Computed values

* 4H-SiC, nearest-neighbor V_Si–Ge_Si pair, both defect sites at hexagonal (h) Si positions, net magnetization 2 μB in charge state 0 and 3 μB in charge state -1, with charge state 0 in a metastable structure: HISS + one-dimensional multiphonon theory with HSE06 coupling (remark: the same atoms are lower as another defect; may be a broken-symmetry spin state; the pair isn't bound at some charges; other routes probably dominate; such values missed their lab check badly, and real capture can be far faster) hole capture cross-section σp at 300 K via direct multiphonon emission, defect charge q = -1 before capture 8e-23 cm²
* GaN, nearest-neighbor Gaᵢ–P_N pair, μ_tot(q = +3) = 0 μB, μ_tot(q = +2) = 1 μB, q = +3 in a metastable atomic configuration: HSE06 + one-dimensional multiphonon theory (remark: one charge is never the lowest (negative U); the repulsion is overstated; depends on where the coupling is taken; such values missed their lab check badly, and real capture can be far faster) hole capture cross-section σp at 300 K via direct multiphonon emission, defect charge q = +2 before capture 6.2e-23 cm², hole capture cross-section σp at 450 K via direct multiphonon emission, defect charge q = +2 before capture 1.2e-21 cm², hole trapping coefficient at 300 K via direct multiphonon emission, trap charge state +2 prior to capture 6.3e-16 cm³/s, thermal activation energy of σp near 300 K, hole capture by the defect in charge state +2 0.19 eV
* anatase TiO2 (I41/amd), Al on Ti's site, net spin 1 μB at charge 0 and 0 μB at charge -1: r2SCAN + one-dimensional multiphonon theory with HSE06 coupling (remark: the same atoms are lower as another defect; the host also self-traps holes; from an extrapolated curve; such values missed their lab check badly, and real capture can be far faster) hole capture cross-section σp at 300 K via direct multiphonon emission, defect charge q = -1 before capture 5.4e-16 cm²
* AlN, Mg_Al, M_tot = 1 μ_B at q = 0, M_tot = 0 μ_B at q = -1: HISS + one-dimensional multiphonon theory with HSE06 coupling (remark: from an extrapolated curve; near or past the s-wave limit, so it only shows fast capture; such values missed their lab check badly, and real capture can be far faster) hole capture cross-section σp at 300 K via direct multiphonon emission, defect charge q = -1 before capture 1.5e-12 cm²
* α-Al₂O₃, N_O, M_tot = 1 μ_B at q = +4, M_tot = 0 μ_B at q = +3: DD-r2SCAN + one-dimensional multiphonon theory with HSE06 coupling (remark: it has rearranged away from the named sites; the same atoms are lower as another defect; an unsure charge correction; the repulsion is overstated; such values missed their lab check badly, and real capture can be far faster) hole capture cross-section σp at 300 K via direct multiphonon emission, defect charge q = +3 before capture 2.3e-23 cm²
* baddeleyite (ZrO₂), Ba_Zr, M_tot = 1 μ_B at q = -1, M_tot = 0 μ_B at q = -2: DD-r2SCAN + one-dimensional multiphonon theory with HSE06 coupling (remark: one charge is never the lowest (negative U); the host also self-traps holes; from an extrapolated curve; near or past the s-wave limit, so it only shows fast capture; depends on where the coupling is taken; such values missed their lab check badly, and real capture can be far faster) hole capture cross-section σp at 300 K via direct multiphonon emission, defect charge q = -2 before capture 9.5e-15 cm²
* bixbyite In2O3 (Ia-3), Co on In's site, on the In site with 6 O neighbours at a mean 2.18 Å, net spin 1 μB at charge +1 and 2 μB at charge 0, in a metastable form at charge 0: DD-r2SCAN + one-dimensional multiphonon theory with HSE06 coupling (remark: a lower electronic state was found; the host also self-traps holes; such values missed their lab check badly, and real capture can be far faster) hole capture cross-section σp at 300 K via direct multiphonon emission, defect charge q = 0 before capture 1.9e-16 cm²
* quartz (SiO₂) (P3₂21), Ag_Si, μ_tot(q = -2) = 1 μB, μ_tot(q = -3) = 0 μB, q = -2 in a metastable atomic configuration: HSE06 + one-dimensional multiphonon theory (remark: an unsure charge correction; one vibration describes it poorly; the repulsion is overstated; such values missed their lab check badly, and real capture can be far faster) electron trapping cross-section at 300 K, direct multiphonon mechanism, trap charge -2 before capture 6.6e-24 cm², electron trapping cross-section at 450 K, direct multiphonon mechanism, trap charge -2 before capture 9.6e-23 cm², electron capture coefficient Cn at 300 K by direct multiphonon capture, initial charge state -2 1.1e-16 cm³/s, activation energy of the electron capture cross-section near 300 K, charge state -2 0.18 eV
* monoclinic Ga₂O₃, Co_Ga, gallium site having 6 oxygen neighbours, mean distance 2.00 Å, excess of spin-up over spin-down worth 2 μB at charge 0 and 3 μB at charge -1, charge 0 relaxed to a metastable form: HSE06 + one-dimensional multiphonon theory (remark: a lower electronic state was found; the host also self-traps holes; from an extrapolated curve; other routes probably dominate; such values missed their lab check badly, and real capture can be far faster) hole capture cross-section σp at 300 K via direct multiphonon emission, defect charge q = -1 before capture 1.5e-16 cm², hole capture cross-section σp at 150 K via direct multiphonon emission, defect charge q = -1 before capture 1.1e-16 cm², hole capture cross-section σp at 450 K via direct multiphonon emission, defect charge q = -1 before capture 2.7e-16 cm², hole trapping coefficient at 300 K via direct multiphonon emission, trap charge state -1 prior to capture 8.8e-10 cm³/s, thermal activation energy of σp near 300 K, hole capture by the defect in charge state -1 0.03 eV
* Ge, nearest-neighbor Bi_Ge–As_Ge pair, M_tot = 0 μ_B at q = +2, M_tot = 1 μ_B at q = +1: HISS + one-dimensional multiphonon theory with HSE06 coupling (remark: one charge is never the lowest (negative U); the pair isn't bound at some charges; from an extrapolated curve; other routes probably dominate; such values missed their lab check badly, and real capture can be far faster) electron trapping cross-section at 300 K, direct multiphonon mechanism, trap charge +2 before capture 1.2e-17 cm²
* rutile GeO2 (P42/mnm), As on Ge's site, net spin 1 μB at charge 0 and 0 μB at charge -1: HSE06 + one-dimensional multiphonon theory (remark: one charge is never the lowest (negative U); such values missed their lab check badly, and real capture can be far faster) electron trapping cross-section at 300 K, direct multiphonon mechanism, trap charge 0 before capture 5.2e-15 cm², electron trapping cross-section at 150 K, direct multiphonon mechanism, trap charge 0 before capture 4.1e-15 cm², electron trapping cross-section at 450 K, direct multiphonon mechanism, trap charge 0 before capture 7.8e-15 cm², electron capture coefficient Cn at 300 K by direct multiphonon capture, initial charge state 0 1.2e-07 cm³/s, activation energy of the electron capture cross-section near 300 K, charge state 0 0.02 eV
* InGaZnO4 (P2/m), W on In's site next to a vacancy of Zn, with its cations ordered, on the In site with 6 O neighbours at a mean 2.19 Å, net spin 1 μB at charge +2 and 0 μB at charge +1: HISS + one-dimensional multiphonon theory with HSE06 coupling (remark: such values missed their lab check badly, and real capture can be far faster) hole capture cross-section σp at 300 K via direct multiphonon emission, defect charge q = +1 before capture 6.3e-19 cm²
* A-type La₂O₃, Si_La, μ_tot(q = 0) = 1 μB, μ_tot(q = -1) = 0 μB, q = -1 in a metastable atomic configuration: HSE06 + one-dimensional multiphonon theory (remark: one charge is never the lowest (negative U); depends on the cell's size; from an extrapolated curve; such values missed their lab check badly, and real capture can be far faster) electron trapping cross-section at 300 K, direct multiphonon mechanism, trap charge 0 before capture 3e-15 cm², electron trapping cross-section at 150 K, direct multiphonon mechanism, trap charge 0 before capture 3.2e-15 cm², electron trapping cross-section at 450 K, direct multiphonon mechanism, trap charge 0 before capture 2.9e-15 cm², electron capture coefficient Cn at 300 K by direct multiphonon capture, initial charge state 0 3.5e-08 cm³/s, activation energy of the electron capture cross-section near 300 K, charge state 0 0.00 eV
* beta-Si₃N₄ (P6₃/m), nearest-neighbor Hᵢ–Mg_Si pair, M_tot = 1 μ_B at q = -2, M_tot = 0 μ_B at q = -3: HSE06 + one-dimensional multiphonon theory (remark: one charge is never the lowest (negative U); it has rearranged away from the named sites; the pair isn't bound at some charges; one vibration describes it poorly; the repulsion is overstated; depends on where the coupling is taken; such values missed their lab check badly, and real capture can be far faster) electron trapping cross-section at 300 K, direct multiphonon mechanism, trap charge -2 before capture 1.9e-20 cm², electron trapping cross-section at 150 K, direct multiphonon mechanism, trap charge -2 before capture 5.6e-22 cm², electron trapping cross-section at 450 K, direct multiphonon mechanism, trap charge -2 before capture 1e-19 cm², electron capture coefficient Cn at 300 K by direct multiphonon capture, initial charge state -2 2.6e-13 cm³/s, activation energy of the electron capture cross-section near 300 K, charge state -2 0.12 eV
* HfZrO4 (Pc), interstitial N, net spin 1 μB at charge +2 and 0 μB at charge +1, in a metastable form at charge +1: HSE06 + one-dimensional multiphonon theory (remark: from an extrapolated curve; other routes probably dominate; such values missed their lab check badly, and real capture can be far faster) electron trapping cross-section at 300 K, direct multiphonon mechanism, trap charge +2 before capture 6.1e-22 cm², electron trapping cross-section at 150 K, direct multiphonon mechanism, trap charge +2 before capture 2.7e-23 cm², electron trapping cross-section at 450 K, direct multiphonon mechanism, trap charge +2 before capture 1.4e-20 cm², electron capture coefficient Cn at 300 K by direct multiphonon capture, initial charge state +2 5.3e-15 cm³/s, activation energy of the electron capture cross-section near 300 K, charge state +2 0.18 eV